Relaxed structures from a DFT study of these cases:
- N on O's site with added F near the interface of amorphous HfO2 on amorphous In2O3
- N on O's site near the interface of amorphous HfO2 on amorphous In2O3

They can include metastable forms and reference structures, such as a clean host or a free molecule. Learned potentials proposed many of the starting structures, and made any amorphous part.

A periodic cell (FHf40In52NO157), relaxed in r2SCAN:
251
Lattice="11 0 0 0 11 0 0 0 26.2338" pbc="T T T"
Hf 7.726 8.162 0.199
O 5.857 9.501 0.217
Hf 5.479 5.557 0.26
O 9.534 7.194 0.285
O 10.965 4.586 0.371
O 1.074 0.859 0.521
O 3.812 6.536 0.539
In 9.842 0.233 0.611
O 7.739 0.868 0.712
In 1.746 5.739 0.687
O 2.705 3.714 0.963
O 2.809 9.713 1.087
In 5.728 0.382 1.343
In 0.752 2.916 1.343
In 4.341 8.353 1.454
O 3.78 1.31 1.551
O 6.445 7.287 1.65
O 8.653 9.375 1.656
O 9.894 2.009 1.836
In 10.684 8.381 1.909
In 7.922 2.895 1.995
O 5.533 4.679 2.039
O 1.479 7.35 2.125
In 2.118 0.186 2.409
O 6.084 2.07 2.586
In 4.167 3.124 2.646
O 0.986 4.841 2.835
O 8.207 4.752 3.005
O 0.17 10.253 3.044
O 1.359 2.003 3.233
O 5.59 10.185 3.156
In 7.441 9.175 3.301
In 6.448 5.969 3.423
O 4.221 7.54 3.429
In 10.108 5.392 3.578
O 9.946 7.505 3.732
In 2.326 6.513 3.819
In 10.274 1.465 3.856
O 8.227 2.007 4.044
O 3.466 4.56 4.135
O 2.659 10.587 4.437
In 6.301 0.976 4.51
O 7.097 7.597 4.508
O 4.316 2.041 4.589
In 1.534 3.666 4.6
O 10.392 3.472 4.681
In 4.2 9.085 4.873
O 7.83 10.441 4.904
In 0.767 9.664 5.029
O 2.192 8.11 5.331
In 8.256 3.606 5.45
O 6.368 5.028 5.383
O 1.222 5.639 5.534
O 10.659 0.512 5.642
O 9.18 5.521 5.643
In 8.888 7.549 5.66
In 4.74 3.745 5.78
In 3.155 0.927 6.054
O 5.061 10.729 6.115
O 6.643 2.406 6.164
O 1.78 2.595 6.356
O 10.302 8.941 6.437
In 8.924 10.627 6.614
O 4.576 7.939 6.66
In 10.703 4.97 6.986
In 2.572 6.761 7.014
In 5.966 6.344 7.121
O 4.125 5.223 7.195
O 7.499 7.901 7.208
O 4.148 2.372 7.444
O 9.563 3.137 7.358
In 0.287 1.628 7.473
O 1.849 10.934 7.471
In 5.94 1.373 7.807
In 5.701 9.333 7.886
O 1.516 5.046 8.094
O 7.359 10.797 8.062
O 10.067 0.141 8.326
O 10.039 6.54 8.25
In 0.245 9.229 8.471
In 2.941 3.656 8.563
O 7.222 5.207 8.592
O 1.688 7.719 8.652
O 4.685 10.932 8.959
In 8.205 7.183 9.104
O 5.845 7.689 9.193
O 1.441 2.216 9.278
In 8.601 3.5 9.282
In 2.63 0.392 9.458
O 6.557 2.471 9.513
In 0.62 6.048 9.691
O 9.467 8.883 9.675
O 10.372 4.354 9.895
In 8.641 10.851 9.973
O 3.955 4.514 10.12
In 5.965 4.577 10.198
O 1.175 10.114 10.183
O 9.254 1.853 10.583
In 5.61 0.9 10.777
O 6.673 10.088 10.874
O 3.661 1.487 10.963
In 0.317 2.927 11.049
O 7.837 7.305 11.211
O 7.759 4.316 11.293
In 5.652 8.094 11.253
O 0.275 7.181 11.37
O 1.592 4.844 11.482
In 1.718 8.748 11.601
O 5.644 5.958 11.788
In 9.557 8.295 11.844
In 3.577 5.435 12.087
N 3.489 7.771 12.07
O 9.055 10.347 12.052
In 8.293 2.657 12.414
O 6.675 1.319 12.487
F 2.486 10.593 12.521
O 1.01 1.795 12.698
O 10.192 3.738 12.844
In 7.594 5.867 12.805
In 3.116 2.039 12.888
In 0.193 5.561 12.959
O 4.419 3.623 13.094
In 7.182 10.389 13.166
O 5.976 8.721 13.273
O 0.245 8.999 13.256
O 9.445 6.808 13.449
O 3.351 8.301 13.472
In 10.351 10.856 13.596
O 9.285 1.605 13.981
O 7.262 3.621 14.202
O 1.549 4.076 14.25
O 4.045 5.882 14.271
O 3.767 0.939 14.523
Hf 0.214 2.662 14.523
O 6.539 6.205 14.611
O 8.912 9.421 14.618
In 2.418 10.252 14.577
Hf 5.351 4.252 14.813
O 0.799 6.466 14.772
Hf 4.86 7.833 14.785
O 6.965 0.34 15.13
O 0.677 0.536 15.064
Hf 10.509 8.013 15.128
Hf 8.004 2.203 15.594
O 9.741 3.595 15.64
Hf 2.44 5.489 15.552
O 1.304 8.861 15.647
O 4.03 9.64 15.848
O 3.604 3.795 15.94
O 6.487 8.472 15.909
Hf 4.987 0.559 16.135
O 5.954 2.552 16.233
O 9.262 6.46 16.259
O 3.447 7.14 16.375
O 9.227 0.778 16.519
Hf 8.123 10.01 16.482
O 0.96 2.441 16.562
Hf 7.27 6.78 16.556
O 5.797 5.284 16.732
O 10.083 9.241 16.867
Hf 0.18 0.754 17.333
Hf 9.472 4.659 17.287
Hf 2.329 8.495 17.344
O 1.795 5.019 17.401
O 8.111 3.158 17.478
O 6.297 10.672 17.466
O 3.704 1.072 17.573
Hf 2.629 3.073 17.64
O 7.938 8.295 17.872
O 1.537 10.359 17.889
Hf 6.311 3.909 18.016
O 0.743 7.45 18.093
O 7.741 5.535 18.288
O 4.469 3.346 18.55
O 10.68 4.404 18.788
Hf 9.991 8.57 18.824
O 8.542 10.368 18.763
O 1.57 1.638 18.919
O 10.161 1.513 18.997
O 3.251 8.994 19.148
Hf 6.63 9.634 19.115
Hf 2.981 0.103 19.348
Hf 1.281 5.79 19.368
O 5.886 7.791 19.37
O 2.194 3.85 19.636
O 3.217 6.221 19.6
O 9.148 7.124 19.913
O 5.014 10.668 19.905
Hf 0.305 2.881 20.11
O 6.173 4.439 20.087
Hf 7.201 6.369 20.224
O 10.526 9.864 20.261
Hf 9.007 0.56 20.386
Hf 4.144 3.623 20.515
Hf 4.081 7.641 20.521
O 7.253 1.76 20.559
O 0.574 7.404 20.625
O 3.714 1.654 20.775
O 7.253 10.2 21.025
O 0.35 4.883 21.169
O 1.981 10.695 21.185
O 9.641 2.441 21.304
O 8.479 5.093 21.302
Hf 5.68 0.732 21.521
O 5.531 6.628 21.537
Hf 0.897 9.06 21.737
Hf 7.493 3.444 21.808
Hf 9.959 6.491 21.831
O 1.142 2.424 21.971
O 3.257 4.688 21.963
O 7.852 7.563 21.969
O 5.425 2.804 22.139
O 2.836 8.009 22.065
O 9.367 0.089 22.349
O 10.056 8.487 22.637
O 4.301 10.879 22.701
Hf 2.532 1.026 22.789
Hf 8.095 9.526 22.858
Hf 1.373 4.412 23.003
O 6.515 4.74 23.195
O 0.661 6.413 23.213
Hf 10.284 1.735 23.253
Hf 6.583 6.758 23.394
O 6.825 0.284 23.471
O 8.273 2.741 23.483
Hf 4.489 4.375 23.598
O 6.21 8.791 23.626
O 0.865 0.535 23.783
O 3.033 2.795 23.787
O 1.193 8.981 23.827
O 9.193 6.262 23.888
O 10.806 3.606 23.978
Hf 2.669 7.271 24.043
O 4.659 6.392 24.064
O 2.56 5.202 24.457
Hf 5.068 10.271 24.517
Hf 10.496 7.844 24.694
O 3.18 0.417 24.835
O 8.612 9.001 24.784
O 3.556 8.9 24.904
O 9.4 1.071 24.983
Hf 7.473 1.733 25.066
In 9.411 4.678 25.25
O 5.513 1.131 25.525
O 4.984 3.885 25.511
O 6.935 6.538 25.453
Hf 1.81 10.093 25.524
O 1.286 7.318 25.609
In 3.552 2.248 25.845
O 7.882 3.537 26.131
O 10.908 9.501 26.227

A periodic cell (FHf40In52NO157, charge +3, net moment 1 μB), relaxed in r2SCAN:
251
Lattice="11 0 0 0 11 0 0 0 26.2338" pbc="T T T"
Hf 5.326 5.467 0.116
O 10.911 4.505 0.295
O 9.501 7.206 0.301
Hf 7.731 8.209 0.264
O 5.801 9.491 0.25
O 1.039 0.833 0.535
In 9.768 0.218 0.627
O 3.728 6.515 0.569
O 7.674 0.889 0.713
In 1.637 5.675 0.711
O 2.671 3.679 0.957
O 2.707 9.666 1.137
In 5.709 0.374 1.399
In 0.682 2.871 1.36
In 4.306 8.357 1.377
O 3.752 1.282 1.575
O 8.664 9.482 1.678
O 9.854 1.942 1.904
O 5.543 4.736 1.939
O 6.641 7.554 1.922
In 10.639 8.431 1.93
In 7.91 2.858 1.965
O 1.3 7.216 2.188
In 2.092 0.18 2.452
O 6.069 2.099 2.607
In 4.195 3.134 2.612
O 0.853 4.671 2.759
O 8.232 4.682 3.063
O 0.187 10.213 3.123
O 1.264 1.938 3.283
In 6.516 5.981 3.322
O 5.639 10.236 3.271
O 4.223 7.606 3.363
In 7.443 9.081 3.379
In 10.125 5.444 3.58
O 9.673 7.531 3.64
In 2.412 6.524 3.77
In 10.219 1.407 3.964
O 3.429 4.568 4.047
O 8.197 1.978 4.059
In 1.535 3.629 4.529
O 2.663 10.641 4.519
In 6.346 0.961 4.596
O 4.309 2.055 4.588
O 6.953 7.515 4.765
In 4.241 9.168 4.812
O 10.352 3.471 4.863
O 7.945 10.384 4.952
In 0.807 9.68 5.088
O 6.309 4.953 5.184
In 8.138 3.688 5.289
O 2.266 8.114 5.268
O 1.154 5.667 5.36
O 9.13 5.587 5.637
In 4.712 3.74 5.749
In 8.947 7.63 5.651
O 10.629 0.476 5.783
In 3.199 0.988 6.111
O 5.1 10.812 6.133
O 6.659 2.463 6.245
O 1.785 2.651 6.358
O 10.485 8.851 6.512
In 5.987 6.531 6.625
O 4.638 8.104 6.657
In 10.739 4.819 6.761
In 8.921 10.444 6.796
In 2.568 6.805 6.91
O 4.108 5.341 7.004
O 7.787 8.476 7.235
In 0.315 1.624 7.519
O 4.149 2.477 7.473
O 1.923 -0.001 7.617
O 9.787 3.135 7.656
In 5.7 9.591 7.841
In 5.984 1.615 8.038
O 1.418 5.189 8.02
O 7.462 0.088 8.287
O 7.016 5.687 8.256
O 9.706 5.915 8.412
O 10.159 0.061 8.511
In 2.903 3.834 8.453
O 1.811 7.82 8.54
In 0.584 9.475 8.563
In 8.191 7.394 9.003
O 4.804 0.114 9.059
O 1.545 2.301 9.236
O 6.044 8.15 9.26
In 9.222 4.073 9.451
In 0.496 6.437 9.485
In 2.846 0.537 9.584
O 10.091 8.309 9.616
O 6.261 2.808 9.698
In 6.01 4.86 9.831
In 8.695 0.422 10.027
O 3.941 4.822 9.959
O 1.571 10.111 10.438
O 9.661 2.204 10.576
O 10.851 4.738 10.602
In 0.682 2.848 11.086
O 7.926 4.449 11.101
O 7.905 7.524 11.176
In 5.67 7.948 11.201
O 3.351 1.694 11.256
In 5.381 1.952 11.406
O 0.869 7.07 11.458
O 7.309 1.1 11.613
O 5.791 5.917 11.674
In 9.864 8.25 11.706
In 2.057 8.721 11.847
O 9.18 10.275 11.786
In 3.753 5.353 12.018
O 2.021 4.231 12.091
N 4.963 10.351 12.204
O 3.765 7.584 12.269
In 8.483 2.777 12.36
In 7.788 5.941 12.616
O 5.919 9.374 12.693
O 0.876 1.564 12.813
In 0.312 5.446 12.77
O 4.701 3.461 12.923
O 5.153 0.386 12.958
O 10.222 3.707 13.083
In 2.861 2.407 13.244
O 0.303 9.008 13.191
In 7.554 10.671 13.25
O 9.615 6.815 13.272
In 10.604 10.93 13.261
F 2.991 9.529 13.636
O 9.166 1.374 13.914
O 7.103 3.009 14.005
O 4.031 5.786 14.185
O 1.558 3.725 14.507
O 6.994 5.536 14.463
O 0.857 6.343 14.645
Hf 4.19 7.939 14.569
O 8.874 9.349 14.604
Hf 0.005 2.572 14.681
O 3.477 1.165 14.831
Hf 5.472 4.127 14.755
O 6.019 7.912 14.963
Hf 10.501 7.926 15.076
O 6.948 0.268 15.168
O 0.347 0.488 15.211
In 2.188 10.624 15.331
Hf 2.427 5.322 15.529
Hf 7.934 2.138 15.67
O 9.55 3.542 15.692
O 1.285 8.735 15.65
O 3.648 3.722 15.929
O 3.98 9.653 16.026
Hf 4.976 0.58 16.195
O 5.929 2.553 16.238
O 9.201 6.469 16.167
Hf 7.105 6.732 16.203
O 3.345 7.097 16.229
Hf 8.196 10.023 16.486
O 9.165 0.798 16.648
O 5.704 5.291 16.575
O 0.824 2.391 16.702
O 9.997 9.052 16.922
Hf 9.32 4.726 17.315
O 7.231 8.413 17.31
O 1.813 4.965 17.388
Hf 2.327 8.396 17.392
Hf 0.07 0.745 17.497
O 7.993 3.189 17.547
O 6.348 10.867 17.511
O 3.669 1.058 17.635
Hf 2.599 2.998 17.638
O 1.577 10.339 17.707
Hf 6.223 3.999 17.988
O 0.767 7.364 18.098
O 7.598 5.637 18.177
O 4.415 3.36 18.532
O 10.599 4.431 18.755
O 8.55 10.098 18.784
Hf 10.152 8.53 18.945
O 1.468 1.529 19.001
O 10.015 1.528 19.045
Hf 6.549 9.601 19.038
O 3.132 8.95 19.209
Hf 2.941 0.054 19.398
Hf 1.256 5.716 19.36
O 5.806 7.791 19.44
O 2.131 3.778 19.602
O 3.184 6.203 19.583
O 8.952 7.253 19.796
O 4.96 10.616 19.887
Hf 0.211 2.868 20.13
O 6.117 4.449 20.062
Hf 7.099 6.371 20.24
O 10.623 9.935 20.26
Hf 8.902 0.501 20.402
Hf 4.101 3.576 20.497
O 7.198 1.725 20.561
O 0.417 7.418 20.572
Hf 4.032 7.591 20.585
O 3.679 1.608 20.756
O 7.196 10.161 20.986
O 0.316 4.87 21.141
O 8.454 5.084 21.23
O 1.992 10.63 21.236
O 9.557 2.423 21.326
Hf 5.631 0.691 21.512
O 5.468 6.598 21.612
Hf 7.476 3.422 21.787
Hf 9.865 6.497 21.843
Hf 0.879 9.032 21.796
O 3.198 4.652 21.917
O 1.079 2.388 21.952
O 7.806 7.516 21.982
O 5.383 2.796 22.105
O 2.736 7.917 22.102
O 9.289 0.058 22.331
O 9.998 8.483 22.636
O 4.254 10.854 22.707
Hf 2.474 1 22.802
Hf 8.014 9.501 22.864
Hf 1.307 4.385 22.983
O 6.499 4.716 23.189
O 0.508 6.369 23.223
Hf 10.214 1.695 23.26
O 6.765 0.248 23.452
O 8.204 2.714 23.478
Hf 4.444 4.331 23.53
Hf 6.607 6.713 23.48
O 6.154 8.746 23.633
O 0.799 0.49 23.77
O 2.973 2.771 23.764
O 10.733 3.577 23.927
O 9.024 6.253 23.897
O 1.155 8.934 23.868
Hf 2.632 7.242 24.112
O 4.664 6.304 24.175
O 2.517 5.18 24.402
Hf 5.023 10.249 24.519
Hf 10.434 7.826 24.716
O 3.121 0.382 24.83
O 8.56 8.994 24.785
O 9.331 1.049 24.988
O 3.524 8.861 24.967
Hf 7.395 1.718 25.066
In 9.347 4.624 25.206
O 4.931 3.768 25.427
O 5.458 1.072 25.535
O 6.835 6.579 25.601
O 1.223 7.251 25.623
Hf 1.753 10.083 25.564
In 3.479 2.195 25.846
O 7.82 3.519 26.116
O 10.861 9.485 26.22

A periodic cell (FHf40In52NO157, charge +6), relaxed in r2SCAN:
251
Lattice="11 0 0 0 11 0 0 0 26.2338" pbc="T T T"
O 9.502 6.883 0.185
O 5.825 9.411 0.213
Hf 5.8 5.298 0.32
In 2.024 5.394 0.282
Hf 7.801 8.044 0.257
O 10.955 4.413 0.363
O 4.036 6.238 0.432
O 1.012 0.741 0.618
In 9.711 0.09 0.654
O 7.712 0.93 0.685
In 4.198 8.235 0.927
O 2.666 3.479 1.061
O 2.438 9.423 1.137
In 5.844 0.212 1.427
In 0.676 2.701 1.52
O 3.849 1.095 1.602
O 6.676 6.974 1.581
O 8.503 9.441 1.609
In 0.508 8.392 1.733
In 7.977 2.772 2.027
In 10.223 5.554 1.999
O 1.447 6.487 2.04
O 9.839 1.685 2.086
O 5.618 4.472 2.133
In 2.184 0.093 2.51
O 8.438 4.698 2.597
O 6.222 1.889 2.683
In 4.27 2.939 2.674
O 10.105 7.395 2.989
O 4.266 7.744 2.995
O 0.166 4.053 3.132
O 0.552 9.891 3.212
In 6.849 5.807 3.276
O 5.828 10.168 3.343
O 1.4 1.798 3.491
In 7.727 9.187 3.479
In 2.736 6.523 3.625
O 3.367 4.578 4.037
In 10.297 1.615 4.159
O 8.291 2.231 4.386
O 7.821 7.374 4.439
O 4.424 2.04 4.606
In 1.532 3.678 4.648
In 4.427 9.072 4.607
O 2.918 10.562 4.591
In 6.369 1.017 4.658
In 10.098 6.913 4.953
O 7.794 10.46 5.124
O 6.364 4.976 5.157
O 2.512 7.912 5.242
In 1.068 9.696 5.263
O 0.874 5.703 5.528
O 10.53 0.223 5.681
In 4.628 3.904 5.716
O 0.018 2.867 5.87
In 8.037 3.575 5.907
O 8.984 5.444 5.926
O 5.353 7.954 6.089
In 3.278 0.925 6.192
In 7.026 6.662 6.282
O 10.592 8.502 6.254
O 6.282 2.571 6.401
O 2.721 2.982 6.396
O 5.179 10.901 6.433
In 9.067 9.969 6.636
In 2.339 6.593 6.9
In 10.648 4.628 7.039
O 4.024 5.324 7.236
O 1.63 10.848 7.317
O 7.84 8.389 7.41
In 10.985 1.446 7.484
In 5.852 9.268 7.627
O 9.239 3.041 7.697
In 5.909 1.384 8.028
O 1.382 4.988 8.215
O 3.853 1.506 8.334
O 7.074 5.733 8.27
In 2.834 3.511 8.467
O 1.674 7.707 8.495
O 9.86 10.856 8.453
O 9.717 5.742 8.567
In 0.57 9.443 8.657
O 6.861 10.712 8.841
In 5.157 5.823 8.999
In 8.436 7.274 9.041
O 5.032 7.97 9.04
O 1.206 2.179 9.211
O 6.854 2.566 9.418
In 8.579 4.021 9.472
In 0.532 6.305 9.67
In 2.686 0.72 9.889
O 4.169 4.25 9.893
O 10.246 8.156 9.853
In 8.274 0.674 10.065
O 1.573 10.098 10.425
O 9.457 2.301 10.6
O 10.475 4.898 10.817
O 7.621 7.715 10.97
In 5.454 8.152 11.024
In 5.527 2.909 11.071
In 0.393 2.992 11.082
O 4.44 10.275 11.106
O 3.663 1.871 11.228
O 5.44 6.101 11.239
O 7.483 4.341 11.294
O 1.573 6.729 11.51
O 7.049 1.364 11.82
In 9.5 8.453 11.784
O 9.073 10.492 11.759
O 1.978 4.142 11.914
In 1.987 8.708 11.909
In 3.541 5.54 12.012
N 5.084 10.543 12.152
In 7.448 6.065 12.419
O 6.093 9.716 12.376
In 8.411 2.904 12.519
O 3.867 7.915 12.457
O 0.923 1.587 12.677
In 0.181 5.519 12.786
O 4.88 0.407 12.938
O 4.687 3.737 12.903
O 0.174 8.993 13.047
In 2.894 2.505 13.108
O 10.229 3.702 13.114
O 9.398 6.835 13.067
In 10.662 0.015 13.164
In 7.64 10.954 13.33
F 2.846 9.825 13.568
O 9.171 1.442 13.945
O 3.85 5.931 14.149
O 7.096 3.188 14.186
O 6.758 5.754 14.298
O 1.557 3.807 14.426
O 0.697 6.41 14.635
Hf 4.071 8.086 14.599
O 8.829 9.429 14.558
Hf 0.018 2.628 14.693
O 3.531 1.325 14.8
Hf 5.39 4.245 14.773
O 5.926 8.127 14.883
O 0.319 0.55 15.128
Hf 10.445 8.038 15.082
O 6.891 0.393 15.189
In 2.182 10.813 15.368
Hf 2.33 5.408 15.508
O 1.26 8.84 15.558
O 9.582 3.605 15.747
Hf 7.915 2.258 15.781
O 3.606 3.869 15.957
O 3.904 9.77 16.025
O 9.11 6.563 16.074
Hf 7.036 6.878 16.084
Hf 4.952 0.717 16.238
O 5.884 2.649 16.332
O 3.273 7.163 16.256
O 5.702 5.414 16.53
Hf 8.162 10.111 16.476
O 9.155 0.871 16.658
O 0.866 2.415 16.666
O 9.956 9.107 16.879
O 7.188 8.51 17.25
Hf 9.29 4.86 17.315
O 1.71 5.024 17.372
Hf 2.258 8.496 17.353
Hf 0.035 0.844 17.527
O 6.341 10.971 17.523
O 7.98 3.313 17.59
O 3.619 1.153 17.652
Hf 2.57 3.111 17.662
O 1.508 10.437 17.679
Hf 6.183 4.112 17.974
O 0.71 7.433 18.034
O 7.56 5.755 18.144
O 4.382 3.468 18.541
O 10.549 4.506 18.766
O 8.55 10.16 18.766
Hf 10.13 8.602 18.916
O 1.43 1.619 19.021
Hf 6.542 9.686 19.034
O 9.974 1.616 19.065
O 3.088 9.057 19.15
Hf 1.227 5.789 19.324
Hf 2.915 0.145 19.403
O 5.802 7.88 19.362
O 3.144 6.294 19.524
O 2.108 3.868 19.619
O 8.957 7.312 19.773
O 4.943 10.669 19.902
Hf 0.177 2.946 20.141
O 6.124 4.486 20.05
Hf 7.095 6.428 20.173
O 10.62 10.002 20.237
Hf 8.909 0.55 20.433
Hf 4.113 3.649 20.514
O 0.418 7.476 20.514
Hf 4.018 7.694 20.479
O 7.216 1.783 20.6
O 3.682 1.678 20.761
O 7.215 10.223 20.994
O 0.28 4.916 21.153
O 8.442 5.127 21.165
O 1.971 10.72 21.239
O 9.567 2.457 21.378
Hf 5.642 0.753 21.506
O 5.443 6.645 21.451
Hf 0.869 9.087 21.74
Hf 7.479 3.495 21.805
Hf 9.866 6.524 21.777
O 1.086 2.436 21.966
O 3.192 4.683 21.951
O 7.796 7.547 21.967
O 2.751 8.065 22.014
O 5.392 2.845 22.12
O 9.329 0.083 22.364
O 10.016 8.491 22.598
O 4.269 10.93 22.724
Hf 2.499 1.064 22.799
Hf 1.323 4.407 22.941
Hf 8.057 9.505 22.866
O 0.695 6.466 23.138
O 6.47 4.792 23.157
Hf 10.242 1.734 23.292
Hf 6.413 6.822 23.34
O 6.803 0.327 23.489
O 8.265 2.854 23.545
Hf 4.46 4.364 23.579
O 6.141 8.858 23.55
O 0.844 0.547 23.84
O 3.023 2.783 23.798
O 9.273 6.18 23.786
O 4.489 6.434 23.839
O 1.143 8.985 23.836
O 10.824 3.593 23.994
Hf 2.602 7.29 23.967
O 2.503 5.171 24.451
Hf 5.055 10.308 24.504
Hf 10.473 7.741 24.648
O 8.593 8.875 24.762
O 3.16 0.385 24.872
O 9.361 1.094 25.029
O 3.504 8.864 25.005
Hf 7.416 1.749 25.053
In 9.322 4.589 25.136
O 6.834 6.583 25.337
O 4.965 3.81 25.468
Hf 1.683 10.165 25.463
O 5.504 1.067 25.586
O 1.261 7.223 25.644
In 3.601 2.166 25.876
O 7.712 3.649 26.146
O 10.823 9.392 26.204

A periodic cell (FHf40In52NO157, charge +6), relaxed in r2SCAN:
251
Lattice="11 0 0 0 11 0 0 0 26.2338" pbc="T T T"
Hf 5.291 5.472 0.086
Hf 7.688 8.229 0.24
O 5.761 9.501 0.245
O 10.847 4.554 0.336
O 9.468 7.228 0.287
O 0.996 0.879 0.513
O 3.691 6.519 0.541
In 9.731 0.241 0.638
O 7.632 0.925 0.727
In 1.606 5.7 0.686
O 2.624 3.706 0.939
O 2.66 9.711 1.105
In 0.641 2.901 1.337
In 4.223 8.374 1.322
In 5.665 0.394 1.379
O 3.722 1.32 1.555
O 8.629 9.505 1.648
O 9.812 1.987 1.905
In 7.859 2.881 1.948
O 5.505 4.739 1.912
O 6.633 7.576 1.912
In 10.603 8.435 1.86
O 1.299 7.28 2.147
In 2.05 0.228 2.397
O 6.03 2.114 2.626
In 4.155 3.163 2.579
O 0.849 4.749 2.78
O 0.12 10.268 3.035
O 8.165 4.705 3.075
O 1.233 1.977 3.27
In 6.41 6.024 3.291
O 4.201 7.583 3.319
In 7.388 9.111 3.322
O 5.584 10.259 3.259
In 10.066 5.468 3.523
O 9.696 7.565 3.634
In 2.364 6.517 3.724
In 10.193 1.452 3.948
O 3.41 4.573 4.039
O 8.168 1.997 4.091
In 1.502 3.658 4.522
O 2.615 10.633 4.463
In 6.305 0.977 4.555
O 4.266 2.06 4.596
O 6.885 7.558 4.747
In 4.21 9.156 4.755
O 10.328 3.519 4.863
In 0.747 9.635 4.919
O 7.907 10.395 4.91
O 6.241 4.992 5.15
In 8.081 3.751 5.228
O 2.228 8.131 5.223
O 1.19 5.681 5.405
O 9.083 5.629 5.631
In 8.863 7.665 5.589
In 4.668 3.746 5.716
O 10.641 0.486 5.759
In 3.146 0.967 6.024
O 5.059 10.797 6.111
O 6.554 2.539 6.211
O 1.797 2.652 6.341
O 10.446 8.871 6.42
In 5.962 6.529 6.592
O 4.576 8.066 6.628
In 10.697 4.875 6.739
In 8.902 10.509 6.719
In 2.552 6.832 6.871
O 4.077 5.277 7.04
O 7.765 8.535 7.218
In 0.286 1.671 7.485
O 4.035 2.303 7.669
O 9.78 3.177 7.658
O 1.933 10.989 7.684
In 5.714 9.562 7.769
In 6.032 1.623 7.984
O 1.391 5.261 8.025
O 7.524 0.134 8.234
O 7.021 5.705 8.209
In 0.471 9.425 8.259
In 2.887 3.923 8.408
O 9.68 5.956 8.433
O 10.2 0.08 8.5
O 1.789 7.9 8.519
In 8.165 7.431 8.978
O 4.969 0.083 9.077
In 3.08 0.87 9.249
O 1.508 2.369 9.191
O 6.014 8.117 9.215
In 9.191 4.09 9.444
In 0.473 6.495 9.463
O 6.396 2.829 9.634
O 10.075 8.389 9.581
In 6.026 4.878 9.771
In 8.683 0.428 9.99
O 3.979 4.722 9.998
O 9.617 2.199 10.575
O 10.845 4.745 10.579
In 0.663 2.851 11.037
O 7.929 4.47 11.123
In 5.547 7.881 11.127
O 3.401 1.673 11.151
O 7.847 7.566 11.182
In 5.404 2.07 11.309
O 0.743 7.108 11.428
O 4.264 9.922 11.364
O 5.785 5.895 11.645
O 7.222 1.054 11.653
In 9.809 8.24 11.68
O 9.225 10.305 11.76
O 2.025 4.194 12.081
In 3.802 5.249 12.072
N 5.005 10.274 12.269
In 8.448 2.773 12.354
O 3.821 7.46 12.489
In 7.752 5.968 12.633
O 5.975 9.43 12.609
O 0.941 1.544 12.709
In 0.219 5.358 12.695
O 4.967 0.315 12.896
O 4.715 3.39 12.92
In 1.865 7.977 12.864
O 10.222 3.617 13.063
In 2.856 2.37 13.219
In 10.686 10.982 13.189
O 9.604 6.786 13.288
O 0.14 9.01 13.273
In 7.702 10.704 13.295
F 3.087 9.509 13.715
O 9.172 1.331 13.883
O 7.104 2.976 14.011
O 4.12 5.693 14.269
O 1.164 6.475 14.278
O 1.518 3.717 14.505
O 7.021 5.505 14.491
O 8.815 9.29 14.642
Hf 10.995 2.534 14.707
Hf 4.273 7.888 14.74
O 3.522 1.101 14.777
Hf 5.487 4.101 14.797
O 6.116 7.915 14.966
O 6.915 0.246 15.14
O 0.387 0.463 15.139
Hf 10.399 7.994 15.144
Hf 2.463 5.252 15.521
In 2.213 10.614 15.459
O 1.3 8.671 15.622
Hf 7.929 2.13 15.687
O 9.543 3.521 15.678
O 3.636 3.67 15.93
O 4.015 9.605 16.089
Hf 4.969 0.589 16.237
O 9.267 6.454 16.164
Hf 7.157 6.69 16.24
O 5.929 2.524 16.262
O 3.362 7.027 16.317
Hf 8.137 10.026 16.524
O 9.171 0.782 16.604
O 5.721 5.261 16.591
O 0.8 2.33 16.697
O 9.99 9.093 16.914
Hf 9.328 4.686 17.331
O 1.728 4.927 17.334
O 7.247 8.375 17.333
Hf 0.033 0.707 17.537
Hf 2.3 8.329 17.451
O 6.352 10.852 17.509
O 3.609 1.043 17.609
O 7.994 3.158 17.55
Hf 2.552 2.977 17.673
O 1.563 10.303 17.677
Hf 6.223 3.973 18.02
O 0.697 7.335 18.074
O 7.625 5.611 18.162
O 4.393 3.34 18.521
O 10.576 4.398 18.772
O 8.525 10.106 18.768
O 1.44 1.512 19.003
O 9.985 1.526 19.043
Hf 10.11 8.522 18.956
Hf 6.52 9.586 19.069
O 3.084 8.951 19.236
Hf 2.915 0.042 19.43
Hf 1.205 5.704 19.368
O 5.763 7.784 19.433
O 3.118 6.246 19.49
O 2.107 3.777 19.593
O 8.89 7.275 19.796
O 4.939 10.626 19.866
O 6.087 4.454 20.054
Hf 0.183 2.854 20.156
O 10.61 9.938 20.23
Hf 7.065 6.376 20.262
Hf 8.864 0.513 20.409
O 7.168 1.732 20.548
Hf 4.082 3.563 20.497
O 0.37 7.406 20.548
Hf 3.99 7.56 20.583
O 3.645 1.601 20.753
O 7.173 10.163 20.977
O 0.29 4.859 21.139
O 8.428 5.081 21.216
O 1.954 10.634 21.237
O 9.525 2.419 21.328
Hf 5.606 0.695 21.519
O 5.431 6.591 21.607
Hf 7.452 3.424 21.793
Hf 0.848 9.022 21.781
O 3.176 4.672 21.884
Hf 9.829 6.491 21.852
O 1.047 2.382 21.958
O 7.767 7.513 21.979
O 5.355 2.796 22.094
O 2.692 7.902 22.084
O 9.268 0.058 22.325
O 9.965 8.483 22.613
O 4.219 10.845 22.689
Hf 2.447 1.004 22.804
Hf 7.985 9.505 22.863
Hf 1.28 4.383 22.988
O 6.471 4.723 23.176
O 0.471 6.37 23.213
Hf 10.182 1.694 23.278
O 6.729 0.261 23.426
O 8.184 2.727 23.482
Hf 4.415 4.346 23.511
Hf 6.581 6.718 23.486
O 6.128 8.751 23.634
O 2.936 2.792 23.739
O 0.774 0.498 23.791
O 1.124 8.943 23.842
O 10.716 3.577 23.947
O 8.987 6.259 23.89
Hf 2.601 7.255 24.106
O 4.639 6.311 24.172
O 2.491 5.193 24.391
Hf 4.991 10.258 24.508
Hf 10.401 7.841 24.699
O 3.1 0.404 24.812
O 8.535 9.005 24.768
O 9.285 1.048 24.991
O 3.486 8.876 24.961
Hf 7.359 1.738 25.065
In 9.313 4.637 25.204
O 4.9 3.768 25.404
O 5.43 1.077 25.522
Hf 1.703 10.117 25.522
O 6.809 6.584 25.597
O 1.185 7.267 25.604
In 3.438 2.22 25.823
O 7.777 3.54 26.107
O 10.823 9.515 26.186
